Computed values

- amorphous indium gallium zinc oxide (In:Ga:Zn = 1:3:2 in atomic ratio) with interstitial hydrogen, site average: HISS (remark: a learned potential made the glass; not checked against measurements) minimum single-hop proton migration barrier to another O, q = +1 0.75 eV
- H-occupied O vacancy in amorphous Ga-Zn oxide with Ga:Zn = 1:5, 5-site average, local environment 1 Ga + 3 Zn: HSE (remark: a learned potential made the glass; not checked against measurements) lowest E_m for one H jump from metal to metal, charge +1 1.59 eV
- an O vacancy in amorphous In-Zn oxide (In:Zn = 1:2), mean over sites: HSE (remark: a learned potential made the glass; not checked against measurements) smallest single-jump barrier for the vacancy to move, charge +2 0.48 eV
- V_O in a-In-Ga-Zn-O (In:Ga:Zn = 1:2:1), site average: HSE06 (relaxed in HSE06) (remark: a learned potential made the glass; not checked against measurements) smallest single-jump barrier for the vacancy to move, charge +2 0.59 eV
- doubly H-occupied O vacancy in amorphous indium gallium oxide (In/Ga = 2/1), site average: r²SCAN (remark: a learned potential made the glass; not checked against measurements; in r2SCAN it would probably ionise first at most sites) lowest E_m for one H jump from metal to metal, charge 0 0.92 eV
- oxygen vacancy in amorphous gallium–zinc oxide (Ga:Zn atomic ratio 5:1), site average: HSE (remark: a learned potential made the glass; not checked against measurements; only 4 of 32 sites gave a value; in r2SCAN it would probably ionise first at some sites) lowest single-hop barrier (charge 0, the O about it rearrange, while its electrons stay on the same two metals) 1.25 eV
- an interstitial H2 molecule in amorphous In-Ga oxide (In:Ga = 1:1), mean over sites beside voids: DD-PBE0 (remark: a learned potential made the glass; not checked against measurements) minimum activation energy for one-step splitting of H2 into one metal-bonded H and one OH group at charge 0 0.54 eV, smallest site-to-site hopping barrier of H2 (one hop, charge 0) 0.93 eV
- amorphous indium gallium oxide (In:Ga = 1:2 in atomic ratio) with interstitial hydrogen, site with 1 Ga neighbours, averaged over 7 sites: HSE (remark: a learned potential made the glass; not checked against measurements; in r2SCAN it would probably ionise first at some sites) lowest E_m for one H jump from metal to metal, charge -1 0.71 eV
- interstitial H in amorphous InGaZnO4 of low density (5.24 g/cm³), mean over 4 sites with 1 In + 1 Zn around the site: HSE (remark: a learned potential made the glass; not checked against measurements; in r2SCAN it would probably ionise first at some sites) lowest E_m for one H jump from metal to metal, charge -1 0.63 eV
- V_O in a-In-Ga-Zn-O (In:Ga:Zn = 2:1:3), site average: r²SCAN (remark: a learned potential made the glass; not checked against measurements) smallest single-jump barrier for the vacancy to move, charge +2 0.51 eV
- amorphous indium gallium zinc oxide (In:Ga:Zn = 4:2:3 in atomic ratio) with interstitial hydrogen, site average: r²SCAN (remark: a learned potential made the glass; not checked against measurements; in r2SCAN it would probably ionise first at some sites) lowest E_m for one H jump from metal to metal, charge -1 0.75 eV
- an interstitial H2 molecule in amorphous In-Ga-Zn oxide (In:Ga:Zn = 10:1:1), mean over sites beside voids: HSE06 (relaxed in HSE06) (remark: a learned potential made the glass; not checked against measurements) minimum activation energy for one-step splitting of H2 into one metal-bonded H and one OH group at charge 0 0.42 eV, smallest site-to-site hopping barrier of H2 (one hop, charge 0) 1.03 eV
- amorphous indium gallium zinc oxide (In:Ga:Zn = 1:1:4 in atomic ratio) with interstitial hydrogen, site average: HSE06 (relaxed in HSE06) (remark: a learned potential made the glass; not checked against measurements; only 11 of 24 sites gave a value; in r2SCAN it would probably ionise first at some sites; a larger cell would probably lower r2SCAN's barrier at most sites) lowest E_b, metal-bound H → OH, single hop, charge -1 1.16 eV
- two H at a single O vacancy site in amorphous In Ga Zn oxide with In, Ga and Zn in the atomic ratio 2:1:2, site average: HSE (remark: a learned potential made the glass; not checked against measurements; a larger cell would probably lower r2SCAN's barrier at some sites) lowest single-hop activation energy E_a for hydroxyl formation by one of two metal-bound H, the other staying on a metal (charge 0) 1.26 eV, minimum elementary-step reaction barrier from two metal-coordinated H to H2 (defect charge 0) 1.59 eV
- an interstitial H2 molecule in amorphous Ga2O3, mean over sites beside voids: r²SCAN (remark: a learned potential made the glass; not checked against measurements) minimum activation energy for one-step splitting of H2 into one metal-bonded H and one OH group at charge 0 0.91 eV, smallest site-to-site hopping barrier of H2 (one hop, charge 0) 1.40 eV
- H-occupied O vacancy in amorphous Ga-Zn oxide with Ga:Zn = 1:2, site average: DD-PBE0 (remark: a learned potential made the glass; not checked against measurements) lowest E_b, metal-bound H → OH, single hop, charge +1 1.42 eV, lowest E_m for one H jump from metal to metal, charge +1 1.88 eV